Computed values

hexagonal MnNiAl [P63/mmc, No. 194]
functional: revPBE
average DOS within approximately ±0.2 eV of the Fermi level: 0.646 states/eV per atom
spin polarisation of the electronic states near the Fermi level: -43.42 %
maximum atom-resolved spin moment: 3.003 Bohr magnetons

HfNb2N3 [P-3m1]
functional: DFT (LDA)
average DOS within approximately ±0.2 eV of the Fermi level: 0.408 states/eV per atom